DFT results

We ran PBE on tetragonal Hf2BaSrO6 (space group P4/mmm, no. 123) (ε_biax = +1.6% in the (110) plane) and found that its theoretical band gap is 3.44 eV.

We ran r2SCAN on rhombohedral Ti3NbC4 (space group R-3m, no. 166) and found that its theoretical band gap is 0.00 eV.

When trigonal HfMgCu2O4 (space group P-3m1, no. 164) is calculated with HSE06 (remark: doubtful: the step to a band edge, which was taken from another method's bands, may not hold here), the theoretical band gap is 0.46 eV.

When rutile (TiO2) (uniaxial strain ∥ [001]: +1%) is calculated with HSE06, the theoretical band gap is 3.30 eV. In experiments on unstrained TiO2 (rutile, P42/mnm), the band gap is 3.02 eV (direct).

When Al5P4As (space group Cm) is calculated with PBEsol, the theoretical band gap is 1.35 eV.

We ran PBEsol on tetragonal ordered Hf0.75Zr0.25O2 (space group P-4m2, no. 115) (biaxially strained by +1.5% in the (100) plane, cell otherwise fixed) and found that its theoretical band gap is 4.28 eV.

When a sheet of La2GeBr2 (+2.4% biaxial strain in its plane) is calculated with PBEsol, the theoretical band gap is 0.53 eV.

When AgCuAl2S4 (space group I-4) is calculated with r2SCAN, the theoretical band gap is 2.21 eV.

When a sheet of ZrPtS2Se2 (+0.8% biaxial strain in its plane) is calculated with HSE06@PBE, the theoretical band gap is 1.30 eV.

We ran GW (G₀W₀@PBE) on rutile ZnF2 (space group P42/mnm) (-1.5% uniaxial strain along [001]) and found that its theoretical band gap is 6.92 eV. As measured, unstrained ZnF2 (P42/mnm) has a band gap of 7.0 eV.

We ran HSE06@PBE on 3C-SiC (biaxially strained by +2.25% in the (110) plane, cell otherwise fixed) and found that its theoretical band gap is 2.15 eV. As measured, unstrained SiC (3C, F-43m) has a band gap of 2.2 eV (bulk).

When trigonal TiZrHfN3 (space group P3m1, no. 156) (ε_biax = +1.2% in the (0001) plane) is calculated with optB88-vdW, the theoretical band gap is 0.00 eV.

We ran PBEsol on trigonal Zn2CdMgS4 (space group P3m1, no. 156) (ε_biax = -0.5% in the (0001) plane) and found that its theoretical band gap is 1.77 eV.

We ran PBE+D3(BJ) on monoclinic Mo4S6SeTe (space group Pm, no. 6) (shear strain of +1.5% between the [010] and [001] directions) and found that its theoretical band gap is 0.52 eV.

We ran LAK on hexagonal BiRuHf (space group P-62m, no. 189) (at p = 2 GPa) and found that its theoretical band gap is 0.00 eV.

When SnGeO2 (space group Cm) is calculated with HSE06@PBE, the theoretical band gap is 2.30 eV.

We ran PBEsol on pyrite-type SnO2 (space group Pa-3) and found that its theoretical band gap is 0.52 eV. Experimentally, SnO2 (P42/mnm) has a band gap of 3.5 eV (n-type electrode).

When AlGaN2 (space group P3m1) is calculated with HSE06, the theoretical band gap is 4.01 eV.

When trigonal AlGaIn4N6 (space group P3m1, no. 156) is calculated with HSE06@PBE, the theoretical band gap is 1.17 eV.

When α-Ga4GeO8 (space group C2/m, no. 12) (shear strain of +6.75% between the [010] and [001] directions) is calculated with HSE06@PBE, the theoretical band gap is 4.06 eV.

When MoSiC2 (space group P63mc) (P3m1 order with 50% unlike pairs) is calculated with revPBE, the theoretical band gap is 0.00 eV.

We ran PBE on orthorhombic CuBaF4 (space group Cmc2_1, no. 36) (uniaxial strain ∥ [100]: +1%) and found that its theoretical band gap is 0.00 eV.

When ZrGeO4 (space group Cmmm) is calculated with HSEsol, the theoretical band gap is 3.01 eV.

When Pb2BiNbO6 (space group Pmm2) is calculated with mBJ, the theoretical band gap is 2.24 eV.